Calculated properties

We ran GGA-PBEsol on InCrO3 (R-3) (remark: without LO-TO splitting) and found that its highest zone-center phonon frequency is 613 cm-1.

We ran r2SCAN+SOC on a (110)-oriented surface of Ta3MoSi2 (No. 42) (4.3 Å thick layer) and found that its density of states within about 0.2 eV of the Fermi level is 0.639 states/eV per atom.

We ran r²SCAN on the neutral V_C defect (site 6 of 8) in Ti3Si5C8 (No. 6) (32 atoms/cell) (remark: doubtful: the moment doesn't fit the electron count, so bands are partly filled on this k-mesh) and found that its net spin moment of the cell is 1.25 μB and its largest spin moment on one atom is 0.209 μB.

When Hf4CuZn (P4/mmm) is calculated with MACE-MPA-0 (machine-learned potential), the bulk modulus is 117 GPa.